When a (110) slab of Mg4La2AuAg in Amm2 (t_film = 6.0 Å) is calculated with DFT-HSE06 (remark: doubtful), the DOS within ~0.2 eV of E_F is 0.621 states/eV per atom.